DFT results

Ta13W3 (Amm2) / r²SCAN / net spin moment 0.0 μ_B/atom
Al2CS (R-3m) / r²SCAN / V/N 16 Å3/atom
Sc5Te8 (C2/m) / r2SCAN+rVV10 / elongation of the equilibrium crystal shape 1.11 / flatness of the equilibrium crystal habit 1.03 / relative area of the most exposed facet family in the Wulff construction 43 % / average surface energy γ_avg of the Wulff particle 0.538 J m-2 / nanoparticle formation energy (size 5 nm) -1.225 eV atom⁻¹ / sphericity of the equilibrium crystal shape 0.92
Ni5Pd4 (I4/mmm), (110) slab / r²SCAN / surface formation energy 1.7 J m-2
GaPSe2S2 (P222) / HSE06+D3 / net spin moment 0.0 μ_B/atom
Ta7Al (Im-3m) / r²SCAN / formation energy -0.1 eV atom⁻¹
K2ZnSnTe4 (I-42m) / r²SCAN / formation energy -0.8 eV atom⁻¹
InAsS4 (I-4) / r2SCAN+rVV10 / minimum site-exchange energy of two unlike atoms 1.91 eV
Mg7Fe(O2)8 (R-3) / r²SCAN / V/N 9 Å3/atom
Ga4SnSb2Se (I-42m) / r²SCAN / V/N 28 Å3/atom
TeSO4 (Cc) / r2SCAN+rVV10 / net spin moment 0.0 μ_B/atom
Sr3Pd2Ga9 (Immm), (011) slab / r2SCAN+rVV10 (remark: perhaps lowered by a distortion) / surface formation energy 1.0 J m-2
Sc6Zr2O (C2/m) / r²SCAN / largest site-resolved magnetic moment 0.16 μ_B / volume magnetization μ0M 0.00 T / unsigned degree of spin polarisation at EF 0.00 % / energy of the lowest non-ferromagnetic order relative to the ferromagnetic state -6 meV per magnetic atom
CrTe8Se7O32 (P1) / r²SCAN / shear modulus of elasticity 21 GPa / E 51 GPa
Co12Pt17 (I-43m), (100) slab / r²SCAN / E_ads(O) from r2SCAN -0.267 eV
Ca3Ga2Ge3O12 (Ia-3d) / r²SCAN / K0 148 GPa; vs measured: bulk modulus 165 GPa (garnet, single crystal, from measured elastic constants, Brillouin scattering)